DFT results

HfZrSiGeO₈ [I4̄, no. 82]
functional: r2SCAN+rVV10
remark: doubtful: it includes the strain energy of another functional's geometry
mixing enthalpy with respect to I4̄ HfZrGe₂O₈ and I4̄ HfZrSi₂O₈: 4.897 meV per atom